[PET-OMat-S (machine-learned potential)] Zr4Nb2C3N3 [P3m1] (remark: without LO-TO splitting): ω_max(Γ) = 611 cm^-1
[PBEsol] In5PAs4 [I-4], +2% biaxial strain in the (001) plane, other dimensions held (remark: without LO-TO splitting): ω_max(Γ) = 286 cm^-1
[SevenNet-0 (machine-learned potential)] HfGeSi2O8 [Immm] (remark: without LO-TO splitting): ω_max(Γ) = 922 cm^-1
[MACE-MPA-0 (machine-learned potential)] Sc2GaAlO6 [P-6m2] (remark: without LO-TO splitting): ω_max(Γ) = 709 cm^-1